| formula | symmetry | functional | result | measured |
|---|---|---|---|---|
| K3Pa3PuSe8 | R-3m | r²SCAN+rVV10 | mean Bader effective charge QB of K 0.80 e; mean Bader effective charge QB of Pa 1.98 e; mean Bader effective charge QB of Pu 1.61 e; mean Bader effective charge QB of Se -1.25 e | - |
| KPu4S8 | C2/m | r²SCAN+rVV10 | computed energy gap Eg in the insulating spin channel 2.91 eV | - |
| Sc2SbO | Pmmn | DFT-r2SCAN | bulk modulus B0 103 GPa | - |
| Ir6MoTa | P4/mmm | DFT-r2SCAN | nearest-neighbour Ir–Ir distance 2.70 Å; shortest Mo–Ir distance 2.72 Å; shortest Ta–Ir distance 2.75 Å | - |
| GaZnCu4TiSc | P4/mmm | DFT-r2SCAN | electronic DOS at the Fermi energy 0.40 per eV per atom | - |
| Mg2Ba3 | P-3m1 | DFT-r2SCAN | optical dielectric constant (real part, 633 nm) -0.29; imaginary part of the relative permittivity at 633 nm 8.7 | - |
| InCo2Ti3 | P4/mmm | DFT-r2SCAN | bulk modulus B0 130 GPa | - |
| Al2Zn15Zr2 | R-3m | DFT-r2SCAN | number of electrons in occupied 4d states per Zr atom 3.8; barycentre of the filled part of the Zr 4d band referenced to the Fermi energy -2.14 eV; number of electrons in occupied 3d states per Zn atom 10; barycentre of the filled part of the Zn 3d band referenced to the Fermi energy -8.27 eV; number of electrons in occupied 3p states per Al atom 3.3; barycentre of the filled part of the Al 3p band referenced to the Fermi energy -4.30 eV | - |
| RuWV4 | Cmmm | DFT-r2SCAN | reflection dip wavelength λ_dip 420 nm; reflectance at the dip 57 % | - |
| CuMgCa | P21/c | DFT-r2SCAN | nearest-neighbour Cu–Cu distance 2.46 Å; shortest Mg–Cu distance 2.75 Å; shortest Ca–Cu distance 3.01 Å | - |
| Sr5P3O13H | P63 | DFT-r2SCAN | E_above_hull 0.0 meV/atom; cohesive energy per atom 5.71 eV atom⁻¹; density ρ 4.07 g cm⁻³ | Sr5P3O13H (apatite, P63/m): density = 4.09 g/cm³ (X-ray density, from lattice parameters) |
| ordered AuIn0.5Al1.5 | P-4m2 | DFT-r2SCAN | total DOS at the Fermi energy calculated with SOC 0.27 per eV per atom | - |